Calculated properties

nitrogen-on-oxygen substitutional defect in amorphous indium-gallium-zinc oxide (In:Ga:Zn molar ratio of 1:1:4), at an O site originally bonded to Ga at 1.82 Å, Zn at 1.90 Å, Zn at 1.94 Å | HSE06 (relaxed in HSE06) (remark: a learned potential made the glass; not checked against measurements, and a related check on crystals missed; the RPA puts such levels lower in energy; one site in one model) | (+/−) level's depth below the conduction band minimum 0.73 eV
SiH4 on Pt(111) bearing a (2×2) quarter layer of O at fcc sites, coverage 0.94 per nm², reacted: split into SiH (on O and Pt) and 3 × H (on Pt), 3 Si-H bonds opened | r2SCAN+rVV10 (remark: not checked against measurements; other products may be lower) | reactive adsorption energy relative to the gas-phase molecule (negative = exothermic) -3.95 eV
gas-phase dissociative ionization e⁻ + AlCl(NMe2)2 → Al(NMe2)2 + Cl⁺ + 2 e⁻ | r2SCAN-D4//ωB97X-D3(BJ) (remark: not checked against measurements) | 0 K thermochemical threshold energy 18.16 eV
beta-N4Si3 (No. 176), Au_{i}, charge 0, spin 1/2, about C3h symmetry, nucleus: Si with 4 N at 1.73 to 1.77 Å, 2.7 Å from the atom with the most spin, mean of 3 alike | PBEsol on HSE06 geometries (remark: the isotropic part lacks core polarization) | ²⁹Si a_iso 1.59 MHz | b(²⁹Si) (A∥ = a + 2b) -0.64 MHz
monoclinic O2Zr (No. 14), (Hf_{Zr} + H_{i}) complex, charge -1, C1 symmetry, atom: the defect's H, with 3 Zr and 4 O as neighbours | r2SCAN meta-GGA | on-site force constant along the stiffest axis (all other atoms fixed) 7.55 eV/Å² | on-site force constant along the intermediate principal axis (all other atoms fixed) 6.62 eV/Å² | on-site force constant along the softest direction (all other atoms fixed) 2.91 eV/Å² | E_ZP(H) − E_ZP(D) in the harmonic approximation 65 meV
dissociative electron capture by TiCl2(OH) in the gas phase giving TiCl2 + OH⁻ | CCSD(T)//ωB97X-D3(BJ) (remark: not checked against measurements) | 0 K thermochemical threshold energy 3.33 eV
TeZn, N_{i} | HSE06 hybrid DFT (remark: a lower state may be missing; this method missed its lab check on levels) | full width at half maximum of the emission band at room temperature for electron capture at charge 0 0.31 eV
reaction Al(EtCp)Cl2* → AlCl2* + (EtCp)* on Al/Ni-terminated NiAl(110) | RPBE//rev-vdW-DF2 (remark: the saddle has no imaginary mode on a rigid slab) | activation energy (E_a) relative to the adsorbed reactant state 0.51 eV | apparent activation barrier, referenced to the gas-phase reactant 0.33 eV